At the r²SCAN level, an O atom (neighbours Ga at 1.85 Å (which has 4 O), Zn at 1.94 Å (5 O), In at 2.10 Å (6 O); H at 2.10 Å; 2.1 Å from the defect) at interstitial H (charge 0; as unbonded H; nearest metals Zn at 2.3 Å, Ga at 2.5 Å, Zn at 2.7 Å, Ga at 2.7 Å and In at 2.7 Å) in amorphous In-Ga-Zn oxide (In:Ga:Zn = 1:2:1) (remark: a learned potential made the glass; this form is never the stable one in HSE06) shows a s-channel spin population in the atom's projector augmented-wave sphere of 0.008 electrons and a np↑ − np↓ within the atomic PAW sphere of 0.091 electrons.

At the HSE level, substitutional Co on the S site in freestanding 2H-WS2 monolayer (remark: the spin is unsure; such sites, shapes and spins missed their lab check) shows a total magnetic moment (spin only) in charge state -1 of 2 μ_B.

According to rev-vdW-DF2, a substitutional nitrogen impurity on a host site 2.3 Å below the stepped (10-15) face of ruthenium (N relaxes off the site) has a Δz of N from the topmost clean-surface atoms (positive outward) of -0.29 Å, a N off-centering distance of 2.38 Å, a shortest N–Ru distance of 1.96 Å, a N Bader charge of -0.92 e and a largest atomic displacement in the host lattice of 0.07 Å.

According to RPBE, Pd at a substitutional site in Au (remark: the same calculation in PBEsol missed its lab check) has a V_rel of -3.0 Å³, a strain derivative of the formation energy under tensile biaxial strain in the (111) plane of 13 meV/% and a dE_f/dε (uniaxial stress ∥ [100], tensile ε > 0) of 2 meV/%.

According to transition-state theory on rev-vdW-DF2//r2SCAN+rVV10, Mo(C6H6)2 adsorbed on a full inhibitor layer of bis(dimethylamino)dimethylsilane (bound by SiMe2(NMe2)2 + H* → SiC4H12N* + C2H7N; 1.8 per nm²), less one molecule per cell, on amorphous Al2O3 with 7.2 OH per 100 Å² of surface (1.11 nm² cell) (remark: not checked against measurements; a structure isn't fully relaxed; one patch of a glass that a learned potential made; the slab has a lower form; with estimated vibrations) has an Arrhenius activation energy Ea,des for desorption of the intact molecule, T = 250 °C of 0.80 eV, a log10(k_des/s⁻¹) for molecular desorption at 150 °C of 6.9, a log10(k_des/s⁻¹) for molecular desorption at 250 °C of 8.8 and a log10(k_des/s⁻¹) for molecular desorption at 350 °C of 10.0.

At the ωB97M-V//ωB97X-D3(BJ) level, dissociative electron ionisation of isolated Ru(CO)4(NH3) (products: Ru(CO)4, NH3⁺, 2 e⁻) (remark: not checked against measurements) shows an Eth (thermochemical, 0 K) of 11.00 eV.

At the HISS level, interstitial O in wurtzite GaN (P63mc) (net spin 1 μB at charge +1 and 0 μB at charge 0) (remark: the same atoms are lower as another defect; such values missed their lab check) shows a structural relaxation energy of the q = +1 state from the atomic positions of the q = 0 state of 1.39 eV, a Huang–Rhys factor in charge state +1, starting from the geometry of charge state 0 of 41, an effective mode energy in charge state +1, one-dimensional +1/0 configuration coordinate of 32 meV, a structural relaxation energy of the q = 0 state from the atomic positions of the q = +1 state of 0.96 eV, a Huang–Rhys factor in charge state 0, starting from the geometry of charge state +1 of 25 and an effective mode energy in charge state 0, one-dimensional +1/0 configuration coordinate of 35 meV.

According to HSE, H_ad–W_Mo complex, free-standing 2H-phase MoSe2 single layer (remark: the same atoms are lower as another defect; such sites, shapes and spins missed their lab check) has a total magnetic moment (spin only) in charge state 0 of 1 μ_B, a d(W–Se) to the nearest neighbour at q = 0 of 2.52 Å, a Bader partial charge on the W atom, cell charge 0 of 1.20 e, a d(H–Se) to the nearest neighbour at q = 0 of 1.52 Å, a vertical distance of H above the outermost atomic plane, charge 0 of 1.15 Å and a Bader partial charge on the H atom, cell charge 0 of -0.07 e.

At the CCSD(T)//ωB97X-D3(BJ) level, the gas-phase dissociation AlCl2(NMe3) → AlCl(NMe3) + Cl (remark: not checked against measurements) shows a bond dissociation energy (BDE) at 0 K of 3.78 eV.

At the r2SCAN-D4//ωB97X-D3(BJ) level, the gas-phase dissociative ionization e⁻ + Ti(allyl)Cl3 → TiCl3 + allyl⁺ + 2 e⁻ (remark: not checked against measurements) shows an Eth (thermochemical, 0 K) of 10.15 eV.

At the GGA-PBEsol level, polar Pca2₁ Hf0.5Zr0.5O2 containing Ca on 3.12% of cation sites together with compensating O-site vacancies on 1.56% of O sites ((001) film at +3% biaxial strain, one quasi-random Zr16Hf15CaO63 cell, single domain, axis 1 the long one and 3 along the polarization as counted from fluorite) (remark: not checked against measurements) shows a piezoelectric coefficient e33 of -2.39 C/m², a piezoelectric coefficient e31 of -3.90 C/m², a piezoelectric coefficient e32 of -2.38 C/m², a piezoelectric coefficient e15 of -0.77 C/m² and a piezoelectric coefficient e24 of 0.31 C/m².

At the HSE06 on r2SCAN geometries level, a Ga atom (bonded to 4 O at 1.83 to 1.92 Å) (the lower in coupling of 2 such) in non-crystalline Ga-Zn oxide of metal composition Ga:Zn = 1:1 (defect-free, quenched sample 2) (remark: such values missed their lab check; a learned potential made the glass) shows a NQCC C_Q for Ga-71 of -7.7 MHz.

According to HSE, a vacant N site adjacent to O substituting for N in β-Si3N4 (in the lowest form on its migration path) (remark: a rival form or path lies close; the pair may not be bound; not checked against measurements) has a relaxation volume of the defect with charge +2, electron chemical potential at the VBM of -2.2 Å³ and a ΔV_rel (q = +2, EF = EC) of 2.2 Å³.

According to ωB97M-V/C-PCM//B3LYP-D4, the aqueous cleavage of the Si-N bond of Si(OH)3-N(SiH3)2 (a cluster model of silicon nitride) by F⁻ with NH4⁺ (3 further explicit waters, etchant at 1 mol/L, its parts already together, associative path) (remark: this method missed its lab check) has a Gibbs energy ΔG of the post-reactive complex relative to the reactants at infinite separation (25 °C) of 1.1 kJ/mol.

According to harmonic transition-state theory on optB88-vdW//rev-vdW-DF2, the reaction Ta(CH2)* → Ta* + CH2* on Al-terminated Al3Ta(110) (remark: the same calculation in rev-vdW-DF2 missed its lab check on barriers; the saddle has no imaginary mode on a rigid slab) has a log₁₀ of the forward rate constant kf (s⁻¹) at 200 °C of -4.4, a log₁₀ of the forward rate constant kf (s⁻¹) at 300 °C of -1.6, a log₁₀ of the forward rate constant kf (s⁻¹) at 400 °C of 0.4 and a log10 kb (s⁻¹ per site, unit coverages) at 300 °C of 4.6.

According to r2SCAN on r2SCAN+rVV10 geometries, a free-standing (-111) slab of monoclinic (P21/c) HfO2 with 4 cation layers (bare) (remark: not checked against measurements) has a surface energy per unit area (mean of both faces) of 1.26 J m⁻², an energy with respect to the bulk monoclinic (P21/c) phase of 428.5 meV per cation and an unsigned vacuum potential jump ΔV_vac between opposite faces of 0.00 eV.

At the r2SCAN-D4//ωB97X-D3(BJ) level, the gas-phase dissociative electron attachment e⁻ + GeMe2(tBu) → GeMe(tBu) + CH3⁻ (remark: not checked against measurements) shows an Eth (thermochemical, 0 K) of 2.26 eV.

According to r²SCAN, layered hexagonal (held flat) Al0.67Sc0.33N with La on 8.33% of the cation sites (clamped to the wurtzite phase's (0001) plane at +3% biaxial strain, one quasi-random Al28Sc16La4N48 cell) (remark: the same calculation in HSE06 missed its lab check) has a theoretical band gap Eg (counting any defect levels) of 1.50 eV.

At the scalar-relativistic r2SCAN level, a pair of neutral Sc and Mo atoms in vacuum (lowest electronic state found) shows an energy of the next electron configuration found above the lowest at 0.4 Å separation of 0.17 eV, an energy of the next electron configuration found above the lowest at 1 Å separation of 0.20 eV, an energy of the next electron configuration found above the lowest at 1.1 Å separation of 0.04 eV, an energy of the next electron configuration found above the lowest at 1.2 Å separation of 0.77 eV, an energy of the next electron configuration found above the lowest at 1.5 Å separation of 0.59 eV and an energy of the next electron configuration found above the lowest at 1.6 Å separation of 0.09 eV.

At the HSE level, AlN (wurtzite), Y content 4.17% of cation sites (stress-free, one quasi-random Al46Y2N48 cell, single domain) (remark: the same calculation in r2SCAN+rVV10 missed its lab check) shows a 33 component of the piezoelectric strain tensor d of 6.3 pm/V, a 31 component of the piezoelectric strain tensor d of -2.6 pm/V, a 15 component of the piezoelectric strain tensor d of -3.0 pm/V and a d33,f piezo coefficient of a clamped thin film (c-axis direction) of 4.60 pm/V.

According to PBE0-D3(BJ)//ωB97X-D3(BJ), the gas-phase dissociative ionization e⁻ + GeH3(iBu) → GeH2(iBu)⁺ + H + 2 e⁻ (remark: not checked against measurements) has an Eth (thermochemical, 0 K) of 10.30 eV.

According to DD-PBE0 on HSE06 geometries, P substituting for Si adjacent to As substituting for Si in quartz (SiO2) (P3_221, No. 154) (charge -1, spin 1/2, about C1 symmetry, nucleus: O with 1 Si at 1.58 Å and 1 As at 2.07 Å, 2.07 Å from the atom with the most spin) (remark: this charge is never the stable one; the sign means little, as η is near 1) has an electric quadrupole interaction constant eQV_zz/h of O-17 of 2.65 MHz.

At the r2SCAN+rVV10 level, pseudomorphic Ag/Rh(110) (1 monolayer) (remark: the slab's magnetism may be an artefact) shows a surface work function of 4.46 eV, a minimum first-layer–substrate Rh distance of 2.80 Å, a Bader charge per atom in the first layer of 0.03 e, an abs(ms) per atom in the topmost layer, Hirshfeld partitioning of 0.00 μ_B and a surface-layer d-band centre with respect to the Fermi level of -3.98 eV.

At the harmonic transition-state theory on RPBE//rev-vdW-DF2 level, SiH2I(a) → SiH2(a) + I(a) on the Si-terminated (10-12) face of TaSi2 shows a log₁₀ of the forward rate constant kf (s⁻¹) at 200 °C of 11.0, a log₁₀ of the forward rate constant kf (s⁻¹) at 300 °C of 11.3 and a log₁₀ of the forward rate constant kf (s⁻¹) at 400 °C of 11.5.

According to r2SCAN+rVV10//rev-vdW-DF2, the reaction Mo(acac)* → Mo* + acac* on Mo(321) (acac: acetylacetonate) (remark: the same calculation in rev-vdW-DF2 missed its lab check) has an intrinsic activation energy of the surface step, from the adsorbed reactant of 0.62 eV.

At the binary-encounter-Bethe (BEB) theory on Hartree-Fock orbitals with an ωB97M-V threshold level, gaseous Te(NMe2)(OH) (name: (dimethylamido)(hydroxo)tellurium) (remark: not checked against measurements) shows an ionization rate constant Kiz for Maxwellian electrons at Te = 2 eV of 7.1e-16 m³/s, an ionization rate constant Kiz for Maxwellian electrons at Te = 3 eV of 4.3e-15 m³/s, an ionization rate constant Kiz for Maxwellian electrons at Te = 5 eV of 2.3e-14 m³/s and an ionization rate constant Kiz for Maxwellian electrons at Te = 10 eV of 1e-13 m³/s.

According to HISS, interstitial fluorine in amorphous indium gallium zinc oxide (In:Ga:Zn = 1:3:6) (Fermi level at the conduction band minimum, against ½F2) (remark: a learned potential made the glass; not checked against measurements) has a std. dev. of formation energy over sites, q = -1 of 0.35 eV.

At the PBEsol ΔSCF on r2SCAN+rVV10 geometries level, a surface Ru atom (bonded to H, 6 Al and 4 Ru; level with the adsorbate-free surface's top heavy atom; one of 2 alike) beside reacted SiH4 (split into SiH2 (on Ru) and 2 × H (on Ru)) on clean RuAl(110) surface (coverage 1.00 per nm²) (remark: its lab check passed, but had no case like this; other products may be lower) shows an EB(Ru 3d5/2) − EB(substrate Ru 3d5/2) of -0.02 eV.

According to rev-vdW-DF2, the reaction CH3CHCH2* + O* → CH2CHCH2* + OH* on Cu(111) (remark: this method missed its lab check; a lower minimum lies just before the saddle) has an activation energy relative to the separately adsorbed reactants of 0.42 eV.

At the HSE06 ΔSCF on r2SCAN geometries level, a Zn atom (with a share of the trapped electrons; neighbours O at 1.92 and 2.03 Å; H at 2.01 Å; nearest metal Zn at 2.44 Å; 2.01 Å from the defect) at an O vacancy holding one H (charge -1; as H on metal; the missing O was bonded to 4 Zn; nearest metals Zn at 1.8 Å, Zn at 1.9 Å, Zn at 2.1 Å, Zn at 2.7 Å and Zn at 3.1 Å) in non-crystalline In-Zn oxide of metal composition In:Zn = 1:5 (remark: not checked against measurements; a learned potential made the glass; it may ionize in a larger cell; metals trap two of the electrons, and in HSE06 such forms are almost never as stable as charge +1; without the cell's charged background, about 0.2 eV higher per unit of positive charge) shows a ΔBE(Zn 2p) relative to the Zn mean in the defect-free film of 0.31 eV.

At the LAK ΔSCF on r2SCAN geometries level, an O atom (neighbours Zn at 1.99 Å (which has 4 O), In at 2.04 Å (4 O), In at 2.10 Å (5 O); 2.31 Å from the defect) at an O vacancy (charge +2; the missing O was bonded to 2 In, 1 Ga and 1 Zn; nearest metals In at 2.3 Å, Zn at 2.4 Å, In at 2.4 Å, Ga at 2.7 Å and Zn at 3.2 Å) in melt-quenched amorphous InGaZnO4 (quench rate 3 K/ps) (remark: not checked against measurements; a learned potential made the glass; without the cell's charged background, about 0.2 eV higher per unit of positive charge) shows a ΔBE(O 1s) relative to the O mean in the defect-free film of 0.39 eV.

At the r2SCAN with semicore states level, an O atom (bonded to 1 In and 2 Ga at 1.86 to 2.08 Å) in non-crystalline In-Ga oxide of metal composition In:Ga = 1:5 (defect-free, quenched sample 1) (remark: such values missed their lab check; a learned potential made the glass) shows a nuclear quadrupole coupling constant C_Q of ¹⁷O of 4.76 MHz.